Computed values

Calculations on In<sub>2</sub>RbCsBr<sub>4</sub> (C2, no. 5) with r2SCAN yield a hole mass (harmonic mean over directions) of 0.719 m_e and an energy of mixing from CsInBr2 and RbInBr2 in the C2/c structure of 4.644 meV/atom.
Calculations on Ti<sub>2</sub>PbSnO<sub>6</sub> (I4mm, no. 107) with r2SCAN yield a hole mass (harmonic mean over directions) of 0.645 m_e, a median energy of the optical transitions of 6.426 eV and an energy of mixing from PbTiO3 and SnTiO3 in the P4mm structure of -2.939 meV/atom.